{"formula": "cobalt at the Σ13 (431)[-111] symmetric tilt boundary of face-centered cubic Cu", "case": "Cu substitutional site, 2.4 Å off the boundary plane, 1 solute/0.98 nm²", "xc": "r2SCAN", "remark": "this method missed its lab check", "segregation energy relative to a substitutional site in bulk Cu (negative = favorable segregation) [eV]": 0.01}
{"formula": "Mn at the Cu/TaN coincidence phase boundary, (111) plane of Cu against the Ta-terminated (0001) plane of WC-type TaN", "case": "1 solute per 0.66 nm², 4:3 surface unit cell match, twist angle 30°, TaN strain -0.6% and -0.6%", "xc": "RPBE", "remark": "not checked against measurements; an idealized interface, with no sites tried inside the TaN", "segregation energy at the preferred site with respect to the substitutional position in bulk Cu (negative = exothermic) [eV]": -0.07}
{"formula": "In at the coincidence-site interface formed by joining Cu(111) to Ru(0001)", "case": "substituting on the most open Cu site, one solute atom per 0.72 nm², matched at 13:12 surface cells, rotated by 16.1°, Ru strained by -2.7% and -2.7%", "xc": "r2SCAN", "remark": "not checked against measurements; an idealized interface, with no sites tried inside the Ru", "segregation energy relative to a substitutional site in bulk Cu (negative = favorable segregation) [eV]": -0.18}